Simulation summary

Zr₃S₂Te₃Se (space group P1) by r2SCAN+D3(BJ) => E_form -1.40 eV atom⁻¹
Pb₄Cd₂Se₅Te (space group P3̄m1) by r2SCAN meta-GGA => E_form -0.63 eV atom⁻¹
Co₇Ge₃Si (space group P3m1) by PET-OMat-S (machine-learned potential) => E_form -0.17 eV atom⁻¹
Zr₆RuTe₂ (space group P6̄2m) by rMS-RPBEl => E_form -0.65 eV atom⁻¹
Li₈ZnCdN₄ (space group P2/m) by DFT-LDA (remark: doubtful: it includes the strain energy of another functional's geometry) => E_form -0.53 eV atom⁻¹
Hg₂Zn₇CdS₄Se₆ (space group Cm) by DFT (PBEsol) => E_form -0.57 eV atom⁻¹
Sc₈Sn₃Bi (space group I4mm) by DFT (PBEsol) => E_form -0.63 eV atom⁻¹
Hf₁₀Ga₆N (space group P3̄1m) by BEEF-vdW (remark: doubtful: it includes the strain energy of another functional's geometry) => E_form -0.61 eV atom⁻¹
Cs₃RbLi₂Sb₂ (space group Pm) by DFT (PBEsol) => E_form -0.47 eV atom⁻¹
FeCo₃Ga₄ (space group P4/mmm) by AM05 => E_form -0.33 eV atom⁻¹
IrCo₃Te₈ (space group C2/m), two-dimensional structure, 1-layer by MS-PBEl (remark: doubtful: it includes the strain energy of another functional's geometry) => E_form -0.22 eV atom⁻¹
Ba2CdAsBi (space group Cmc21) by DFT-LDA (remark: doubtful: it includes the strain energy of another functional's geometry) => E_form -0.95 eV atom⁻¹
CuSbTe (space group Pnma) by HSE06 hybrid DFT (remark: doubtful: it includes the strain energy of another functional's geometry) => E_form -0.14 eV atom⁻¹
PtCu₆ (space group R3̄m) by r2SCAN+D3(BJ) => E_form -0.04 eV atom⁻¹
MgScPtAu (space group F4̄3m) by MS0 (remark: doubtful: it includes the strain energy of another functional's geometry) => E_form -0.99 eV atom⁻¹
Ti₄Hf₂Ir₄Co₂AlGa₃ (space group Fmm2) by r2SCAN meta-GGA => E_form -0.63 eV atom⁻¹